Simulation summary

Crystal, System, Theory, Shortest Al–O bond [Å], Length of the longest aluminum–oxygen bond [Å], Al(surface)-O(adsorbate) bond distance [Å]
bare α-Al2O3(1-102), "surface Al atom (bonded to 5 O, and to O of the adsorbate; 0.2 Å below the adsorbate-free surface's top heavy atom) beside intact adsorbed MeOH, coverage 0.82 per nm²", r²SCAN+rVV10, 1.79, 2.03, 1.91